Simulation summary

C14H9Cl2N in P-1 by r²SCAN+rVV10 shifted to the HSE06 gap → energy at which direct absorption first reaches 1 per micrometre 3.44 eV, calculated excess of the optical onset over the energy gap 0.11 eV, energy at which direct absorption first reaches 10 per micrometre 3.67 eV, direct absorption coefficient at 589 nm 0.00 per μm, η_max of an ideal 0.5 μm thick solar cell (direct transitions only) 1.4 %
NaYSi2O6 in C2/c by r²SCAN shifted to the HSE06 gap → energy at which direct absorption first reaches 1 per micrometre 7.26 eV, calculated excess of the optical onset over the energy gap 0.51 eV, energy at which direct absorption first reaches 10 per micrometre 8.12 eV, direct absorption coefficient at 589 nm 0.00 per μm, η_max of an ideal 0.5 μm thick solar cell (direct transitions only) 0.0 %
C22H42Cl4N4Pd in C2/m by r²SCAN+rVV10 shifted to the HSE06 gap → energy at which direct absorption first reaches 1 per micrometre 4.31 eV, calculated excess of the optical onset over the energy gap 0.71 eV, energy at which direct absorption first reaches 10 per micrometre 4.56 eV, direct absorption coefficient at 589 nm 0.00 per μm, η_max of an ideal 0.5 μm thick solar cell (direct transitions only) 0.1 %
ErHBr2 in R3m by r²SCAN+rVV10 shifted to the HSE06 gap (remark: 4f levels left out) → energy at which direct absorption first reaches 1 per micrometre 4.84 eV, calculated excess of the optical onset over the energy gap 0.18 eV, energy at which direct absorption first reaches 10 per micrometre 4.99 eV, direct absorption coefficient at 589 nm 0.00 per μm, η_max of an ideal 0.5 μm thick solar cell (direct transitions only) 0.0 %
barium nickel fluoride (BaNiF4) in Cmc21 by r²SCAN+U shifted to the HSE06 gap → energy at which direct absorption first reaches 1 per micrometre 6.27 eV, calculated excess of the optical onset over the energy gap 0.10 eV, energy at which direct absorption first reaches 10 per micrometre 6.67 eV, direct absorption coefficient at 589 nm 0.00 per μm, η_max of an ideal 0.5 μm thick solar cell (direct transitions only) 0.0 %
ordered K0.2Na0.8Cl in R-3m by r²SCAN shifted to the HSE06 gap → energy at which direct absorption first reaches 1 per micrometre 6.48 eV, calculated excess of the optical onset over the energy gap 0.03 eV, energy at which direct absorption first reaches 10 per micrometre 7.16 eV, direct absorption coefficient at 589 nm 0.00 per μm, η_max of an ideal 0.5 μm thick solar cell (direct transitions only) 0.0 %
CuInF5 in C2/c by r²SCAN shifted to the HSE06 gap → energy at which direct absorption first reaches 1 per micrometre 4.96 eV, calculated excess of the optical onset over the energy gap 0.12 eV, energy at which direct absorption first reaches 10 per micrometre 5.94 eV, direct absorption coefficient at 589 nm 0.00 per μm, η_max of an ideal 0.5 μm thick solar cell (direct transitions only) 0.0 %
K2BaMo2O8 in R-3m by r²SCAN shifted to the HSE06 gap → energy at which direct absorption first reaches 1 per micrometre 6.13 eV, calculated excess of the optical onset over the energy gap 0.15 eV, energy at which direct absorption first reaches 10 per micrometre 6.15 eV, direct absorption coefficient at 589 nm 0.00 per μm, η_max of an ideal 0.5 μm thick solar cell (direct transitions only) 0.0 %
BaCuCrF7 in C2 by r²SCAN+U shifted to the HSE06 gap → energy at which direct absorption first reaches 1 per micrometre 4.34 eV, calculated excess of the optical onset over the energy gap 0.00 eV, energy at which direct absorption first reaches 10 per micrometre 5.13 eV, direct absorption coefficient at 589 nm 0.00 per μm, η_max of an ideal 0.5 μm thick solar cell (direct transitions only) 0.0 %
Fe3(BO3)2 in Pnnm by r²SCAN+U shifted to the HSE06 gap → energy at which direct absorption first reaches 1 per micrometre 3.94 eV, calculated excess of the optical onset over the energy gap 0.78 eV, energy at which direct absorption first reaches 10 per micrometre 5.23 eV, direct absorption coefficient at 589 nm 0.00 per μm, η_max of an ideal 0.5 μm thick solar cell (direct transitions only) 0.3 %
CaBi(BF4)F6 in P21/c by r²SCAN shifted to the HSE06 gap → energy at which direct absorption first reaches 1 per micrometre 5.43 eV, calculated excess of the optical onset over the energy gap 0.32 eV, energy at which direct absorption first reaches 10 per micrometre 5.73 eV, direct absorption coefficient at 589 nm 0.00 per μm, η_max of an ideal 0.5 μm thick solar cell (direct transitions only) 0.0 %
CaAgCrF6 in P-31c by r²SCAN+U shifted to the HSE06 gap → energy at which direct absorption first reaches 1 per micrometre 5.19 eV, calculated excess of the optical onset over the energy gap 0.18 eV, energy at which direct absorption first reaches 10 per micrometre 5.34 eV, direct absorption coefficient at 589 nm 0.00 per μm, η_max of an ideal 0.5 μm thick solar cell (direct transitions only) 0.0 %
ordered Cs1.5Li0.5MgBr4 in P-3m1 by r²SCAN+rVV10 shifted to the HSE06 gap → energy at which direct absorption first reaches 1 per micrometre 5.62 eV, calculated excess of the optical onset over the energy gap 0.10 eV, energy at which direct absorption first reaches 10 per micrometre 6.53 eV, direct absorption coefficient at 589 nm 0.00 per μm, η_max of an ideal 0.5 μm thick solar cell (direct transitions only) 0.0 %
ytterbium(II) borohydride (Yb(BH4)2) in P42/m by r²SCAN shifted to the HSE06 gap → energy at which direct absorption first reaches 1 per micrometre 3.48 eV, calculated excess of the optical onset over the energy gap 0.12 eV, energy at which direct absorption first reaches 10 per micrometre 3.63 eV, direct absorption coefficient at 589 nm 0.00 per μm, η_max of an ideal 0.5 μm thick solar cell (direct transitions only) 1.4 %
LiMoF4 in P21/c by r²SCAN+U shifted to the HSE06 gap → energy at which direct absorption first reaches 1 per micrometre 4.50 eV, calculated excess of the optical onset over the energy gap 0.51 eV, energy at which direct absorption first reaches 10 per micrometre 5.21 eV, direct absorption coefficient at 589 nm 0.00 per μm, η_max of an ideal 0.5 μm thick solar cell (direct transitions only) 0.0 %
C4H8CdO6 in P21/c by r²SCAN+rVV10 shifted to the HSE06 gap → energy at which direct absorption first reaches 1 per micrometre 6.67 eV, calculated excess of the optical onset over the energy gap 0.41 eV, energy at which direct absorption first reaches 10 per micrometre 7.46 eV, direct absorption coefficient at 589 nm 0.00 per μm, η_max of an ideal 0.5 μm thick solar cell (direct transitions only) 0.0 %
Mg2MnWO6 in P21/c by r²SCAN+U shifted to the HSE06 gap → energy at which direct absorption first reaches 1 per micrometre 2.93 eV, calculated excess of the optical onset over the energy gap 0.17 eV, energy at which direct absorption first reaches 10 per micrometre 3.09 eV, direct absorption coefficient at 589 nm 0.00 per μm, η_max of an ideal 0.5 μm thick solar cell (direct transitions only) 5.0 %
FrRbSeO3 in P-3m1 by r²SCAN shifted to the HSE06 gap → energy at which direct absorption first reaches 1 per micrometre 5.70 eV, calculated excess of the optical onset over the energy gap 0.19 eV, energy at which direct absorption first reaches 10 per micrometre 5.72 eV, direct absorption coefficient at 589 nm 0.00 per μm, η_max of an ideal 0.5 μm thick solar cell (direct transitions only) 0.0 %
FrRb2H3 in P-3m1 by r²SCAN+rVV10 shifted to the HSE06 gap → energy at which direct absorption first reaches 1 per micrometre 3.29 eV, calculated excess of the optical onset over the energy gap 0.06 eV, energy at which direct absorption first reaches 10 per micrometre 3.72 eV, direct absorption coefficient at 589 nm 0.00 per μm, η_max of an ideal 0.5 μm thick solar cell (direct transitions only) 2.4 %
Rb3CaPb2Cl9 in P-3m1 by r²SCAN shifted to the HSE06 gap with spin–orbit coupling → energy at which direct absorption first reaches 1 per micrometre 3.18 eV, calculated excess of the optical onset over the energy gap 0.02 eV, energy at which direct absorption first reaches 10 per micrometre 3.99 eV, direct absorption coefficient at 589 nm 0.00 per μm, η_max of an ideal 0.5 μm thick solar cell (direct transitions only) 2.8 %
K6SBr2Cl2 in C2/m by r²SCAN+rVV10 shifted to the HSE06 gap → energy at which direct absorption first reaches 1 per micrometre 2.93 eV, calculated excess of the optical onset over the energy gap 0.09 eV, energy at which direct absorption first reaches 10 per micrometre 3.61 eV, direct absorption coefficient at 589 nm 0.00 per μm, η_max of an ideal 0.5 μm thick solar cell (direct transitions only) 5.2 %
HfGeBr6 in C2/m by r²SCAN+rVV10 shifted to the HSE06 gap → energy at which direct absorption first reaches 1 per micrometre 3.17 eV, calculated excess of the optical onset over the energy gap 0.05 eV, energy at which direct absorption first reaches 10 per micrometre 3.28 eV, direct absorption coefficient at 589 nm 0.00 per μm, η_max of an ideal 0.5 μm thick solar cell (direct transitions only) 3.0 %
LiCuScF6 in P42nm by r²SCAN shifted to the HSE06 gap → energy at which direct absorption first reaches 1 per micrometre 4.55 eV, calculated excess of the optical onset over the energy gap 0.02 eV, energy at which direct absorption first reaches 10 per micrometre 6.33 eV, direct absorption coefficient at 589 nm 0.00 per μm, η_max of an ideal 0.5 μm thick solar cell (direct transitions only) 0.0 %
Pb2CdSnCl8 in P2/m by r²SCAN+rVV10 shifted to the HSE06 gap → energy at which direct absorption first reaches 1 per micrometre 3.92 eV, calculated excess of the optical onset over the energy gap 0.44 eV, energy at which direct absorption first reaches 10 per micrometre 4.06 eV, direct absorption coefficient at 589 nm 0.00 per μm, η_max of an ideal 0.5 μm thick solar cell (direct transitions only) 0.1 %